Calculated properties

We ran r²SCAN on Hf3SiO8 [Immm] and found that its formation enthalpy is -3.54 eV/atom.
We ran HSE06@PBE on InGaS2 [P-3m1] and found that its calculated VBM–CBM gap is 1.79 eV.
We ran r²SCAN on the (110) surface of FeGa [Pm-3m] (6.1 Å film) and found that its E_surf is 0.87 J/m².
When the (100) surface of ordered Hf0.8Ti0.2C [C2/m] (thickness t = 4.6 Å) is calculated with GGA-PBE, the D(E) averaged from about 0.2 eV below to about 0.2 eV above EF is 0.777 states/eV per atom.
When the (10-10) surface of wurtzite copper hydride (thickness t = 12.2 Å) is calculated with HSE03, the ionisation energy is 4.98 eV.
When KMo3S3 [P63/m] is calculated with LDA, the calculated gap between the highest occupied and lowest unoccupied levels is 0.000 eV.
We ran r²SCAN on the (100) surface of silver thiophosphate [Pmn21] (thickness t = 7.5 Å) and found that its average nearest-neighbor distance is 2.202 angstrom, its slab thickness between the outermost nuclei is 7.180 angstrom and its shortest interatomic distance d_min is 2.012 angstrom.
We ran PBE+D3(BJ) on a nanosheet of Sn3S5Se [Cm] (2-layer slab) (remark: doubtful) and found that its average electron effective mass is 0.37 m₀.
We ran HSE06@PBE on Zn4S2SeTe [Pm] and found that its calculated VBM–CBM gap is 1.57 eV.
When Ti2N2O [Cmc21] is calculated with GGA-PBE (remark: doubtful: it includes the strain energy of another functional's geometry), the formation enthalpy is -1.84 eV/atom.
We ran LDA on a neutral aluminum monovacancy (site 3 of 3) in ordered In0.4Al0.6Sb [P1] (supercell of 30 atoms) and found that its calculated gap between the highest occupied and lowest unoccupied levels is 0.000 eV.
When the (11-20) surface of VTaC2 [R-3m] (9.2 Å film) is calculated with GGA-PBEsol, the calculated VBM–CBM gap is 0.00 eV.